Simulation summary

Compound  Symmetry  System  Method  Remark  Closest Ar-Ru contact [Å]  Closest Ar-O contact [Å]  Distance from Ar to the nearest ideal O lattice site (vacant) [Å]
O2Ru  P42/mnm  V_O–Ar complex, Ar next to 3 Ru and 9 O  r²SCAN  run without spin, though r2SCAN would give the crystal moments  2.23  2.60  0.09